Within DFT (r2SCAN), AgCuSn2 (space group P-3m1) is found to have an elastic stiffness constant C13 of 50.19 GPa, an elastic stiffness constant C33 of 120.9 GPa, an elastic stiffness constant C44 of 36.17 GPa, a ħω_p (directional average) of 7.551 eV, a basal-plane Drude plasma energy ħω_p of 8.130 eV and a bare c-axis plasma frequency ωp,c of 6.235 eV.
RbS2Y (space group R-3m) ((0001)-plane biaxial strain: -0.8%) was studied in DFT-PBEsol, where its bulk modulus K equals 48 GPa.
Within DFT (LDA), TiAgAl2 (space group P4/mmm) is found to have a mean density of states in a window of roughly ±0.2 eV centred on EF of 0.475 states/eV per atom and a Fermi velocity averaged over the Fermi surface of 4.580 10⁵ m/s.
FeReTi2 (space group P4/mmm) was studied in DFT-PBEsol, where its mean density of states in a window of roughly ±0.4 eV centred on EF equals 0.688 states/eV per atom, its Hill-averaged shear modulus GH equals 101.2 GPa, its VRH-averaged elastic modulus E equals 263.8 GPa, its largest normal-mode wavenumber at the simulation cell's Brillouin-zone center equals 340.1 cm-1, its enthalpy of mixing ΔH_mix from the Pm-3m end members TiRe and TiFe equals 41.91 meV/atom and its νH equals 0.304.